Computed values

At the MS2 level, the (100) surface plane of monoclinic HgC₄N₂H₄Br₂ in #12 (d_slab = 6.0 Å) shows an electron affinity of 3.71 eV.